First-principles data

Compound, Symmetry, System, Functional, Result
monoclinic Ta3Mo(1 0 0) surface, "P2_1/m, No. 11", 10.6-Å-thick slab, r2SCAN+SOC, computed band-gap energy 0.00 eV
EuTiO3Cl, -, "film with its surfaces parallel to the (100) planes, approx. thickness 9 Å, Se instead of the outermost O", r2SCAN meta-GGA, magnetic moment 1.00 μB per atom